Calculated properties

Compound	Space group	Case	Theory	Remark	Result
manganese tetraboride	Pnnm	+1.5% [100] uniaxial strain	DFT (PBEsol)	-	density of states within about 0.2 eV of the Fermi level 0.207 states/eV per atom; spin polarisation near the Fermi level -8.26 %; largest spin moment on one atom 0.526 μB; energy relative to the unstrained cell 2.134 meV/atom; uniaxial stress, positive in tension 7.221 GPa
Sn3In3Au4	P3m1	-	BEEF-vdW	doubtful	density of states within about 0.2 eV of the Fermi level 0.315 states/eV per atom
MnFe3Co	I4mm	-	DFT (PBEsol)	-	net moment 2.1 μB/atom
ZnCu2CdSc4	R-3m	biaxial ε_∥ = +0.75%, (0001) plane	HSE06 hybrid DFT	-	volume 19 Å³/atom
Na2KPO4	I-42m	-	r2SCAN meta-GGA	-	mean electron mass 0.50 m_e
Sn4Ni8CaSr	I422	-	WC	-	density of states within about 0.4 eV of the Fermi level 0.744 states/eV per atom
carbon ditelluride	Pbcn	-	rVV10	-	volume 34 Å³/atom
manganese mononitride	I4/mmm	-	PBEsol+DMFT	-	largest lasting moment of a d shell in the paramagnet 3.265 μB; largest instantaneous moment of a d shell 3.521 μB